With r²SCAN+rVV10, we obtain for orthorhombic NaZnScSe3 (space group Pnma, no. 62) a mass per unit volume of 4.52 g cm⁻³, an energy relative to competing phases of 74 meV per atom and a cohesion energy of 3.95 eV per atom.

With PBE, we obtain for YPdGa (space group Pnma) a mass per unit volume of 7.36 g cm⁻³, an energy relative to competing phases of -62 meV per atom, a cohesion energy of 4.41 eV per atom and a DOS at EF of 0.62 per eV per atom.

With r²SCAN+rVV10, we obtain for In3SbTe2 (space group P-3m1) a mass per unit volume of 6.93 g cm⁻³, an energy relative to competing phases of 52 meV per atom, a cohesion energy of 2.93 eV per atom and a DOS at EF of 0.24 per eV per atom.

With r2SCAN, we obtain for Mg2IrH4 (space group C2/m) a mass per unit volume of 5.82 g cm⁻³ and an energy relative to competing phases of 6 meV per atom.